Formula	System	Functional	Remark	Result
clean Mo(110) surface	reaction Mo(PhEt)2 → Mo(PhEt)* + PhEt* (Mo(PhEt)2 = bis(ethylbenzene)molybdenum) at a full inhibitor layer of butanethiol (bound by BuSH → C4H9S* + ½ H2; 5.9 per nm²), less one molecule per cell,, 1.54 nm² cell, gas at 10 Pa	transition-state theory on rev-vdW-DF2//r2SCAN+rVV10	not checked against measurements; from a constrained structure, not a true saddle; the inhibitors move aside, over an unknown barrier; with estimated vibrations	log10 of the rate constant of the reaction from the adsorbed state in s⁻¹ (250 °C) -68.4
methylated amorphous SiO2 (a model of SiOCH), with 2.8 Si-CH3 and 1.4 OH per nm², carrying the product of O-H* + Ru(C6H6)(chd) → O-Ru(C6H6)(chd·H)*	reaction Ru(C6H6)(chd·H)* + H2 → RuH(C6H6)* + chd·H2, 1.45 nm² cell, gas at 10 Pa	transition-state theory on optB88-vdW//r2SCAN+rVV10	not checked against measurements; a lower path may exist; an unconfirmed saddle; one patch of a glass that a learned potential made; the saddle may be that of another motion; the slab may have a lower form; with estimated vibrations	log10 of the rate constant of the reaction from the adsorbed state in s⁻¹ (250 °C) -1.6
clean Cu(111) surface	reaction [I]* + HfCp(NMe2)3 → NMe2* + [I]Hf(C5H5)(NMe2)2 (HfCp(NMe2)3 = (cyclopentadienyl)tris(dimethylamido)hafnium) at a full inhibitor layer of iodoethane (bound by EtI → C2H5* + I*; 2.7 per nm²), 1.48 nm² cell, gas at 10 Pa	transition-state theory on optB88-vdW//r2SCAN+rVV10	not checked against measurements; from a constrained structure, not a true saddle; with estimated vibrations	log10 of the rate constant of the reaction from the adsorbed state in s⁻¹ (250 °C) -5.5
amorphous WO3 surface bearing 4.1 OH groups per square nanometer, a model of the native oxide on W metal	reaction [C2H3O2]* + Ru(EtCp)2 → EtCp* + [C2H3O2]Ru(EtCp) (Ru(EtCp)2 = bis(ethylcyclopentadienyl)ruthenium) at a full inhibitor layer of acetic acid (bound by AcOH + OH* → C2H3O2* + H2O; 3.4 per nm²), 1.46 nm² cell, gas at 10 Pa	transition-state theory on optB88-vdW//r2SCAN+rVV10	not checked against measurements; from a constrained structure, not a true saddle; one patch of a glass that a learned potential made; with estimated vibrations	log10 of the rate constant of the reaction from the adsorbed state in s⁻¹ (250 °C) -15.1
amorphous Al2O3 film surface with an areal OH density of 7.2/nm²	reaction [C2H3O2]* + MoO2Cl2 → Cl* + [C2H3O2]MoO2Cl* at a full inhibitor layer of acetic acid (bound by AcOH + OH* → C2H3O2* + H2O; 5.4 per nm²), less one molecule per cell,, 1.11 nm² cell, gas at 10 Pa	transition-state theory on rev-vdW-DF2//r2SCAN+rVV10	not checked against measurements; one patch of a glass that a learned potential made; the reference layer relaxed to a lower form; the slab has a lower form; with estimated vibrations	log10 of the rate constant of the reaction from the adsorbed state in s⁻¹ (400 °C) 2.6
amorphous HfO2 film surface with an areal OH density of 6.7/nm²	reaction O-H* + HfCl4 → O-HfCl3* + HCl at a full inhibitor layer of HCOOH (bound by HCOOH + OH* → CHO2* + H2O; 6.7 per nm²), less one molecule per cell,, 1.19 nm² cell, gas at 10 Pa	transition-state theory on rev-vdW-DF2//r2SCAN+rVV10	not checked against measurements; from a constrained structure, not a true saddle; one patch of a glass that a learned potential made; with estimated vibrations	log10 of the rate constant of the reaction from the adsorbed state in s⁻¹ (250 °C) -9.5
amorphous Si3N4 with 4.3×10¹⁴ cm⁻² NH2 and 4.3×10¹⁴ cm⁻² NH	reaction Ru(tmm)(CO)3 → Ru(tmm)(CO)2* + CO (Ru(tmm)(CO)3 = tricarbonyl(trimethylenemethane)ruthenium) at a full inhibitor layer of 1,2,4-triazole (bound by triazole + NH2* → C2H2N3* + NH3; 3.4 per nm²), less one molecule per cell,, 1.16 nm² cell, gas at 10 Pa	transition-state theory on optB88-vdW//r2SCAN+rVV10	not checked against measurements; its edge-sharing tetrahedra may be unusually reactive; one patch of a glass that a learned potential made; the slab has a lower form; with estimated vibrations	log10 of the rate constant of the reaction from the adsorbed state in s⁻¹ (250 °C) -4.7
Cu2O(100) with a bridging OH density of 5.6 nm⁻², as a model of the native oxide on Cu	reaction HfCl4 → HfCl3* + Cl* (with one of the surface's OH pulled off it and onto the Hf), 1.43 nm² cell, gas at 10 Pa	transition-state theory on HSE06-D3(BJ)//r2SCAN+rVV10	r2SCAN+rVV10 missed its lab check on sticking probabilities; a lower path may exist	log10 of the rate constant of the reaction from the adsorbed state in s⁻¹ (250 °C) 7.1